First-principles data

formula  symmetry  functional  remark  formation energy from the elements [eV atom⁻¹]
TiBi2Sb  Cmc21  BEEF-vdW  doubtful: it includes the strain energy of another functional's geometry  0.0
PbZn₄S₃Se₂  Imm2  OFR2  doubtful: it includes the strain energy of another functional's geometry  -0.7
Pb2HgSn3S6  C2/m  DFT (PBEsol)  -  -0.4
Ga₄SbAs₃  P6₃mc  HSE06 hybrid DFT  -  -0.4